DFT results

## Si, Ir_{i} defect, charge -1, atom: Ir with 7 Si at 2.37 to 2.94 Å, part of the defect
PBEsol ΔSCF on r2SCAN geometries results
remark: such values missed their lab check, which had only other elements; one k-point can split like atoms by about 0.3 eV; the frozen core may make Ir's shifts too large; less sure, as charge may have moved towards the hole
Ir 4f binding energy minus that of iridium substituting for silicon in charge state -1: -0.37 eV

## m-HfO2, Ir_{Hf} defect, charge -3, atom: Ir with 4 O at 2.01 to 2.08 Å and 1 Hf at 2.66 Å, part of the defect
r2SCAN ΔSCF results
remark: such values missed their lab check, which had only other elements; the frozen core may make Ir's shifts too large
Ir 4f binding energy minus that of iridium substituting for hafnium in charge state -1: -2.58 eV
initial-state contribution to the Ir 4f core-level shift relative to substitutional Ir on the Hf site in charge state -1: -2.20 eV
core-hole screening contribution to the Ir 4f binding-energy shift with respect to substitutional Ir_Hf with charge -1: -0.38 eV